Calculated properties

Compound, Case, Functional, Remark, Result
"Si0.5Ge0.5(100) with each Si–Ge dimer capped by OH at Si and H at Ge, alternating sides along the row", "etch step (*GeH)(*Si)2Si(OH) + HF(g) + H2O(g) → (*Si)2SiF(OH) + *GeH2 + H2O(g) (HF breaking the Si-Ge dimer bond, with H2O as the proton's relay), Si site, nearest neighbors before the step: O 1.66 Å, Si 2.35 Å, Si 2.36 Å, Ge 2.47 Å, bond broken: 2.47 Å, cell area: 1.22 nm²", HSE06-D3(BJ)//r²SCAN+rVV10, "its k-points omit Γ, so the gap may be too wide; one random arrangement of the alloy", "calculated pre-reaction bandgap of the thin slab with surface states 1.89 eV; position of the slab's highest filled level prior to reaction, with the vacuum level set to zero -4.98 eV; position of the slab's lowest empty level prior to reaction, with the vacuum level set to zero -3.09 eV; calculated E_LUMO − E_HOMO of the reacted thin slab (surface states counted, any gas product removed) 1.97 eV; vacuum-referenced energy of the slab's highest occupied state after reaction and desorption of any volatile product -5.11 eV; lowest unoccupied eigenvalue of the reacted slab, referenced to the vacuum level, with no gas-phase products present -3.13 eV"
α-cristobalite SiO2(101) surface with 4.9 single silanol groups/nm², "reaction O-H* + Nb(OEt)5 → O-Nb(OEt)4* + EtOH (first ligand exchange), computational cell spanning 1.63 nm^2", HSE06-D3(BJ)//r²SCAN+rVV10, -, calculated pre-reaction bandgap of the thin slab with surface states included 7.75 eV; ε_HOMO of the starting slab relative to the vacuum level -9.20 eV; slab ε_LUMO referenced to the vacuum level (before reaction) -1.44 eV; calculated electronic gap of the thin slab model with its surface states following the reaction and release of any volatile product 5.55 eV; vacuum-referenced highest occupied level of the reacted slab once any volatile product has desorbed -7.46 eV; vacuum-aligned lowest empty level of the slab after reaction and purge of any gaseous product -1.92 eV
(2×1) Ge(100) with one bromine atom chemisorbed on each atom of the surface dimers, "etch step (*Ge)GeBr3 + HBr(g) → *GeH + GeBr4(g) (HBr breaking the last Ge-Ge back bond; once the site has reacted with 2 Br2), lateral cell size: 1.28 nm²", HSE06-D3(BJ)//r²SCAN+rVV10, "includes the strain of a crowded layer; its k-points omit Γ, so the gap may be too wide; other bonds change too; the saddle covers only a later part of the step", "calculated band gap of the thin slab at the transition state, including surface states 1.29 eV"
H-covered Si(111), "reaction SnCl2(g) + H* → SnHCl2* (insertion in a surface bond) at a surface Si atom, 1.15 nm² cell", HSE06-D3(BJ)//r²SCAN+rVV10, "its k-points omit Γ, so the gap may be too wide", calculated pre-reaction bandgap of the thin slab with surface states included 1.68 eV; ε_HOMO of the starting slab relative to the vacuum level -5.24 eV; slab ε_LUMO referenced to the vacuum level (before reaction) -3.56 eV; calculated thin-slab band gap including surface states at the transition state 1.62 eV; calculated thin-slab band gap including surface states with the products adsorbed 1.68 eV
amorphous Si3N4 with 4.3 NH2 and 4.3 NH per nm², "etch step (*N)SiF3 + H2O(g) → *NH + SiF3(OH)(g) (H2O breaking the last Si-N back bond; once the site has reacted with 2 HF), at the Si that starts bonded to F at 1.57, F at 1.58, F at 1.59 and N at 1.68 Å, whose 1.68 Å bond breaks, 1.16 nm² cell", HSE06-D3(BJ)//r²SCAN+rVV10, "one patch of a glass that a learned potential made; one site of one small amorphous model; the reference surface relaxed to a lower form; the surface is metastable, as it has a lower form", "calculated pre-reaction bandgap of the thin slab with surface states 4.86 eV; position of the slab's highest filled level prior to reaction, with the vacuum level set to zero -5.76 eV; position of the slab's lowest empty level prior to reaction, with the vacuum level set to zero -0.90 eV"
hydroxylated monoclinic HfO2(001) surface bearing 7.6 bridging OH per nm², "reaction O-H* + O-Zr(C5H5)(NMe2)2* → (O)2Zr(C5H5)(NMe2)* + HNMe2 (later ligand exchange; following O-H* + ZrCp(NMe2)3 → O-Zr(C5H5)(NMe2)2* + HNMe2; the grafted Zr is bonded to two O and one OH of the surface), computational cell spanning 1.06 nm^2", HSE06-D3(BJ)//r²SCAN+rVV10, -, calculated pre-reaction bandgap of the thin slab with surface states included 4.64 eV; ε_HOMO of the starting slab relative to the vacuum level -5.83 eV; slab ε_LUMO referenced to the vacuum level (before reaction) -1.19 eV; calculated electronic gap of the thin slab model with its surface states following the reaction and release of any volatile product 4.36 eV; vacuum-referenced highest occupied level of the reacted slab once any volatile product has desorbed -5.97 eV; vacuum-aligned lowest empty level of the slab after reaction and purge of any gaseous product -1.62 eV